| Formula | Symmetry | Method | Atomic volume [A^3/atom] |
|---|---|---|---|
| AlCoCuTi | P4mm | DFT (PBE) | 13 |